melilite-type Ba₂FeGe₂O₇ by HSE06 => calculated minimum direct band gap 2.49 eV
RbScSiO4 (P21/m) by r2SCAN => formation energy per atom -3.06 eV per atom